Calculated properties

## clean Rh(111) surface, F atom (bonded to Mo; F-Mo 1.87 Å) of intact adsorbed MoF6, at a coverage of 1.01/nm²
r2SCAN ΔSCF on r2SCAN+rVV10 geometries results
remark: not checked against measurements; a charge-transfer final state, so the main line may lie higher
F 1s binding energy plus the adsorbate-free surface's work function minus the 1s binding energy of F bonded to Mo in gaseous MoF6: -5.20 eV
final-state contribution to the F 1s core-level shift relative to F bonded to Mo in gas-phase MoF6, with the work function of the adsorbate-free surface added: -2.77 eV